Zn3V2O8 [P-1], at 5 GPa | HSE06 | volume per atom 12 A^3/atom